Si(100)-(2×1), with one H on each dimer atom, etch step (*O)(*Si)(*SiH)SiF + HF(g) + H2O(g) → (*O)(*Si)SiF2 + *SiH2 + H2O(g) (HF breaking the Si-Si dimer bond, with H2O as the proton's relay; O inserted in one of its back bonds), 1.18 nm² cell by transition-state theory on RPBE//r2SCAN+rVV10 (remark: r2SCAN+rVV10 missed its lab check on barriers) → log10 of the rate constant of crossing the barrier in s⁻¹ (from the adsorbed state, 25 °C) -9.2
low-cristobalite SiO2(101) with 4.9 single silanol groups per square nanometre, reaction O-H* + O-HfCl3* → (O)2HfCl2* + HCl (later ligand exchange; following O-H* + HfCl4 → O-HfCl3* + HCl; the grafted Hf is bonded to one O and one OH of the surface), 1.63 nm² cell by transition-state theory on HSE06-D3(BJ)//r2SCAN+rVV10 (remark: r2SCAN+rVV10 missed its lab check on barriers) → log10 of the rate constant of crossing the barrier in s⁻¹ (100 °C) 5.2, log10 of the rate constant of crossing the barrier in s⁻¹ (200 °C) 6.9, log10 of the rate constant of crossing the barrier in s⁻¹ (300 °C) 7.9, log10 of the rate constant of crossing the barrier in s⁻¹ (400 °C) 8.7
otherwise clean pseudomorphic Si0.5Ge0.5(001)-2×1 on Si (−2.0% in-plane strain), reaction SiH2* → SiH* + H* (decomposition of an adsorbed fragment; the group's H moves to a surface Si atom that is two bonds from its site) bridging the two atoms of one dimer (Si and Si), 2.36 nm² cell by transition-state theory on HSE06-D3(BJ)//r2SCAN+rVV10 (remark: r2SCAN+rVV10 missed its lab check on barriers; one random arrangement of the alloy) → log10 of the rate constant of crossing the barrier in s⁻¹ (400 °C) 3.8, log10 of the rate constant of crossing the barrier in s⁻¹ (600 °C) 5.9, log10 of the rate constant of crossing the barrier in s⁻¹ (800 °C) 7.2, log10 of the rate constant of crossing the barrier in s⁻¹ (1000 °C) 8.1